Calculated properties

With DFT (r2SCAN), we obtain for an AgBiOSe(101) slab (space group P4/nmm) an IP of 4.5 eV.